Simulation summary

uncovered (0001) face of cobalt, surface Co atom (bonded to 9 Co, and to Cl and Mo of the adsorbate; 0.2 Å above the adsorbate-free surface's top heavy atom) beside reacted MoOCl4 (split into Cl2MoO (on Co) and 2 × Cl (on Co)), coverage 1.19 per nm² by r2SCAN ΔSCF on r2SCAN+rVV10 geometries (remark: its lab check passed, but had no case like this; its calibration, in a metal, may not carry over; other products may be lower; about the mean of a spin-split line) → E_B(Co 2p3/2) (E_F = 0, calibrated to one experimental line) 778.35 eV
pristine CoSi2(111) terminated by a complete Si–Co–Si triple layer, surface Co atom (bonded to 7 Si, and to Cl of the adsorbate; 0.5 Å below the adsorbate-free surface's top heavy atom; one of 2 alike) beside reacted SiCl4 (split into Cl2Si (on Co) and 2 × Cl (on Co and Si)), coverage 0.91 per nm² by RPBE ΔSCF on r2SCAN+rVV10 geometries (remark: its lab check passed, but had no case like this; its calibration, in a metal, may not carry over; other products may be lower) → E_B(Co 2p3/2) (E_F = 0, calibrated to one experimental line) 778.35 eV